Task: estimate the RPBE//r2SCAN+rVV10 result for the etch step (*N)2(*NH)SiF + HF(g) + HF(g) → (*N)(*NH)SiF2 + *NH + HF(g) (HF breaking the Si-N back bond (to *N), with a second HF as the proton's relay) on β-Si3N4(0001) passivated by 6.0 NH2 and 6.0 NH per nm² (1.50 nm² supercell) (remark: not checked against measurements; a better way to the gas may need less).
Answer: desorption energy of the gaseous product 0.10 eV